r²SCAN+rVV10 gives Ba2Rh [P63mc, hexagonal] a free-carrier plasma frequency of 2.14 eV, an rms Fermi velocity ⟨v_F²⟩^(1/2) of 3.95 ×10⁵ m/s, an interconnect figure of merit ρλ of 43.9 ×10⁻¹⁶ Ω m², a smallest principal plasma frequency of 1.52 eV, a largest intraband plasma frequency of 2.39 eV and an electrical resistivity times electron mean free path (ρ·λ) for transport along the best axis of 36.2 ×10⁻¹⁶ Ω m².